Computed values

crystal & space group & method & magnetic moment per atom [μB per atom] \\
\hline
VHfTaO6 & P42nm & HSE06 & 0.22 \\
Co2Ni3Cu & P4/mmm & LDA & 0.83 \\